{"formula": "a free-standing (112) film of 6 cation layers cut from anatase (I41/amd) TiO2", "case": "with 1 H2O taken up on each face per 29 Å² cell", "xc": "r2SCAN+rVV10", "remark": "not checked against measurements; sensitive to the arrangement of H", "magnitude of the vacuum potential step across the slab [eV]": 0.00, "IE shift vs. bare film (from bulk Ev, avg. of both faces) [eV]": -0.83}
{"formula": "tetragonal GeO2", "case": "v_Ge, charge -2, spin 1, about Ci symmetry, nucleus: O with 3 Ge at 1.86 to 1.93 Å, 2.55 Å from the atom with the most spin, mean of 2 alike", "xc": "HSE06", "p-projected spin magnetization within the atom's PAW sphere [electrons]": 0.021}